RPBE + defect scattering theory gives Rh_Si in TiSi₂ in Fddd, orthorhombic (with a the shortest axis and c the longest) (remark: not checked against measurements) a Tr(Δρ_0)/(3c) (c → 0) of 37.4 μΩ cm per at.%.